Computed values

[vdW-DF-C09] AuCrO2 (R-3m), (11-20) surface, 6.1 Å film (remark: doubtful: it includes the strain energy of another functional's geometry): E_surf = 1.7 J m⁻²
[EAM (force field)] Fe3Ni4 (C2/m, no. 12), (001) surface plane, 17.4 Å slab: E_surf = 1.9 J m⁻²
[GGA-PBEsol] TiMoSi2 (Imm2, no. 44), (100) surface plane, 4.6 Å slab: E_surf = 2.3 J m⁻²
[MACE-MPA-0 (machine-learned potential)] ZrSnTe (P4/nmm, no. 129), (100) surface plane, 8.2 Å slab: E_surf = 0.7 J m⁻²
[RPBE] hexagonal close-packed Ag, (0001) surface plane, 18.8 Å slab (remark: doubtful: it includes the strain energy of another functional's geometry): E_surf = 0.6 J m⁻² [experiment: Ag (Fm-3m): mean surface energy = 1.14 J/m² (crystal-vapour)]
[GGA-PBE] TiSi2-type TiGe2, (100) surface plane, 4.9 Å slab (remark: doubtful: it includes the strain energy of another functional's geometry): E_surf = 1.0 J m⁻²
[MEAM (force field)] SiC2 (P-3m1, no. 164), (11-20) surface plane, 8.7 Å slab: E_surf = 2.4 J m⁻²
[optB88-vdW] Hf2ZrCN2 (P-3m1, no. 164), (10-10) surface plane, 5.6 Å slab (remark: doubtful: it includes the strain energy of another functional's geometry): E_surf = 3.1 J m⁻²
[GGA-PBEsol] antifluorite Ca2Si, (111) surface plane, 16.6 Å slab (remark: doubtful: it includes the strain energy of another functional's geometry): E_surf = 0.6 J m⁻²
[GGA-PBEsol] W2CoB2 (Immm), (100) surface, 9.5 Å film: E_surf = 4.2 J m⁻²
[GGA-PBE] Ti6CN5 (C2/m, no. 12), (100) surface plane, 4.5 Å slab: E_surf = 2.7 J m⁻²
[GGA-PBEsol] ordered Mg0.25Cd0.25Zn0.5O (Amm2, no. 38), (010) surface plane, 7.9 Å slab: E_surf = 2.4 J m⁻²